[r2SCAN+U] Sr2CoTeO6 in P21/c: enthalpy of formation = -2.24 eV atom⁻¹